Simulation summary

Calculations on gaseous AgI (name: silver monoiodide) with ωB97X-D3(BJ) yield a silver–iodine distance of 2.545 Å.